Within DFT-HSE06, Cd5HgSe2Te4 (C2) (remark: doubtful: it includes the strain energy of another functional's geometry) is found to have a ΔE_mix vs. I4̄m2 Hg₃SeTe₂ and I4̄m2 Cd₃SeTe₂ of 5.153 meV/atom.
CdHg₅Se₂Te₄ (C2) was studied in DFT-HSE06 (remark: doubtful: it includes the strain energy of another functional's geometry), where its ΔE_mix vs. I4̄m2 Hg₃SeTe₂ and I4̄m2 Cd₃SeTe₂ equals 1.400 meV/atom.